We ran HSE06 hybrid DFT on Cu in an interstitial position (Cu_{i}) in diamond (carbon) (q = -2, 1 unpaired spin) (remark: from a small supercell, whose images affect the defect strongly) and found that its on-site force constant of Cu (softest direction) is 11.7 eV/Å², its on-site force constant of Cu (intermediate direction) is 34.8 eV/Å² and its on-site force constant of Cu (stiffest direction) is 52.2 eV/Å². We ran DD-r2SCAN on F incorporated on the O sublattice complexed with Al incorporated on the Zr sublattice (F_{O}–Al_{Zr}) in HZO (HfZrO4) (space group Pc, No. 7) (ordered alloy, ground-state structure in each charge state) (remark: not checked against measurements) and found that its transition level above valence band (-1/-2) is 5.98 eV, its pressure coefficient of the transition level's height above the valence band (-1/-2) is 16 meV/GPa and its pressure coefficient of the transition level's depth below the conduction band (-1/-2) is -2 meV/GPa. We ran r2SCAN meta-GGA on Li incorporated on the Zn sublattice (Li_{Zn}) in wurtzite zinc oxide (charge -1, C3v symmetry, atom: the defect's Li, with 4 O as neighbours) and found that its on-site force constant (stiffest axis, with all other atoms held) is 5.01 eV/Å², its on-site force constant (middle axis, with all other atoms held) is 4.93 eV/Å² and its on-site force constant (softest axis, with all other atoms held) is 4.64 eV/Å². We ran r2SCAN meta-GGA on an O atom (bonded to 1 Ga and 2 Zn; 3.13 Å from the defect) at interstitial H (charge -1; as a hydroxyl; nearest metals Zn at 2.5 Å, Zn at 2.6 Å, In at 2.8 Å, Ga at 2.9 Å and Zn at 3.1 Å) in underdense amorphous InGaZnO4 of density 5.24 g/cm³ (remark: not checked against measurements; a learned potential made the glass; the structure isn't a minimum in HSE06; metals trap two of the electrons, and in HSE06 such forms are almost never as stable as charge +1; without the cell's charged background, about 0.2 eV higher per unit of positive charge; with the core hole its sign may differ) and found that its initial-state O 1s binding-energy shift (relative to its element's mean in the defect-free film) is -0.14 eV and its initial-state O 1s binding-energy shift (relative to the same atom without the defect) is -0.18 eV. When a Si atom (bonded to 3 C and Cl) of intact adsorbed SiMe3Cl on bare 4H-SiC(11-20) (coverage 0.93 per nm²) is calculated with r2SCAN ΔSCF on r2SCAN+rVV10 geometries (remark: not checked against measurements; at best metastable, as a reacted form is lower; less sure, as electrons probably drifted into a level that the hole pulls down), the core-level Si 2p3/2 binding-energy shift (relative to Si bonded to 3 C and Cl in gaseous SiMe3Cl) is 0.24 eV and the final-state (screening) part of the Si 2p3/2 shift (relative to Si bonded to 3 C and Cl in gaseous SiMe3Cl) is -1.39 eV. We ran HSE06 hybrid DFT on substitutional nitrogen (N_O) near the interface in an amorphous HfO2-on-InGa3Zn2O8 stack, both layers amorphous (layer: amorphous HfO2, distance from interface 1: 1.9 Å, bonded atoms: 3 Hf + 1 Zn) (remark: one site in one model; one charge is only metastable; includes a wider rearrangement of the stack; not converged with the cell's size; this method missed its lab check) and found that its vertical level above valence band of amorphous InGa3Zn2O8 (charge +3 to +4) is 1.40 eV, its relaxation energy after the vertical transition (charge +3 to +4) is 1.67 eV and its mass-weighted displacement ΔQ between the charge states (+4/+3) is 6.0 amu^½ Å. We ran DFT (PBEsol) on a supported 6-atom Sn cluster on adsorbate-free C54-TiSi2(001) (prior to any reaction with the substrate) (remark: the same calculation in r2SCAN+rVV10 missed its lab check; the thin slab distorts; the surface is metastable, as it has a lower form) and found that its energy of the heaped or upright form less the flat-lying form is 0.87 eV. We ran rev-vdW-DF2 on atomic hydrogen overlayer on the iridium (100) surface (periodic surface cell of 1.19 square nanometres) and found that its work function (15.9 per nm²) is 5.54 eV, its mean Bader charge per adsorbate (15.9 per nm²) is -0.11 e, its work function (21.0 per nm²) is 5.18 eV, its mean Bader charge per adsorbate (21.0 per nm²) is -0.08 e, its work function (23.5 per nm²) is 4.95 eV and its mean Bader charge per adsorbate (23.5 per nm²) is -0.07 e.